Simulation summary

Crystal; Space group; System; Theory; Remark; Result
Sb₂AsS₂; C2/m, monoclinic; Br incorporated on the S sublattice, 4i site, fractional coordinates 0.2, 0, 0.74, growth regime where this defect forms most readily; r2SCAN+rVV10 with HSE06 band edges; further charges may be stable; defect formation energy E^f for a mid-gap Fermi level 0.51 eV
ThCr2Si2-type BaZn₂As₂; -; (101) face, terminated by a half layer of Ba, with Zn beneath; r2SCAN; -; Ba surface-atom displacement along the outward normal, referenced to the slab center -0.39 Å